{"formula": "Co1 Ga1 Sb3 Sn2", "sg": "P1̄, no. 2", "xc": "r²SCAN+rVV10", "density [g/cm³]": 6.45, "energy above competing phases [meV/atom]": 80, "cohesive energy [eV/atom]": 3.38, "states at Fermi level [per eV per atom]": 0.09}
{"formula": "Ca1 La1 Ni1", "sg": "Cmcm, no. 63", "xc": "r²SCAN", "density [g/cm³]": 4.46, "energy above competing phases [meV/atom]": 1, "cohesive energy [eV/atom]": 3.73, "states at Fermi level [per eV per atom]": 0.85}
{"formula": "N1 Sc4", "sg": "C2/m, no. 12", "xc": "r²SCAN", "remark": "the magnetic order is undecided", "net magnetic moment [μB per atom]": 0.3}
{"formula": "Y3RuSb6", "sg": "P21/c", "xc": "r²SCAN+rVV10", "formation energy [eV per atom]": -0.8}
{"formula": "H2 Nb8 Sb1 Sn5 V10", "sg": "Pmmm, no. 47", "case": "(011) face", "xc": "PBEsol", "surface energy [J/m²]": 2.0}
{"formula": "Mn1 Ni2", "sg": "Immm, no. 71", "xc": "r²SCAN", "formation energy [eV per atom]": -0.1}
{"formula": "Ga3 O3 Sc1", "sg": "P2₁/m, no. 11", "xc": "r²SCAN", "formation energy [eV per atom]": -1.9}
{"formula": "As1 B2 V5", "sg": "I4/mcm, no. 140", "xc": "r²SCAN", "computed band gap [eV]": 0.0}